DFT results

With HSE06, we obtain for a sheet of GeSb2Se2Te2 in R3m (1 layer) (remark: doubtful) an electron affinity of 4.8 eV. Calculations on the (001) face of cubic CsO₄Cl (t_film = 12.1 Å) with PBE yield an electron affinity of 1.7 eV. With r²SCANh+D4, we obtain for N substituting for O in a sheet of Tl2O (1 in 12) an electron affinity of 3.8 eV. With PBEsol, we obtain for the (100) face of tetragonal Sr₂ZrTiO₆ in #87 (t_film = 11.2 Å) an electron affinity of 3.2 eV. With PBEsol, we obtain for a 2D form of NbSeSI₂ an electron affinity of 3.8 eV. With PBE+D3(BJ), we obtain for a 2D form of beta-Nb₃Br₈ (2-layer stack) an electron affinity of 4.3 eV. Calculations on the (11-20) face of trigonal HgZnSSe in #156 (t_film = 6.1 Å) with r2SCAN yield an electron affinity of 4.1 eV. With revPBE, we obtain for the (11-20) face of trigonal ordered CdSe₀.₅Te₀.₅ in #156 (t_film = 9.1 Å) an electron affinity of 4.0 eV. With PBE, we obtain for the (110) face of orthorhombic AlB₂P₃ in #36 (t_film = 5.2 Å) an electron affinity of 4.5 eV. With PBE, we obtain for a 2D form of ordered CrBr₂.₅Cl₀.₅ (remark: doubtful) an electron affinity of 4.6 eV. Calculations on the (11-20) face of trigonal ordered ZnSe₀.₅Te₀.₅ in #156 (t_film = 10.3 Å) with PBE yield an electron affinity of 3.6 eV. With r²SCAN+D3(BJ), we obtain for a 2D form of CdCl2-type CdBr₂ (2-layer stack) an electron affinity of 3.8 eV.